According to DFT (PBEsol), diffusion of Y-site Hf via Y vacancies in bixbyite Y2O3 (path: the lowest for long-range travel, charge -2) (remark: a rival form or path lies close; not checked against measurements) has a ΔP_min, lowest principal value of the transition-state elastic dipole tensor less the orientational average of the ground-state one (P > 0 for expansion) of -4.7 eV, a ΔP_2 (ΔP_1 ≤ ΔP_2 ≤ ΔP_3), principal values of the saddle-point elastic dipole minus the orientation-averaged ground-state dipole, positive = expansive of 6.5 eV and a largest principal value of the saddle-point elastic dipole tensor relative to the orientationally averaged ground-state dipole tensor (positive for lattice expansion) of 15.7 eV.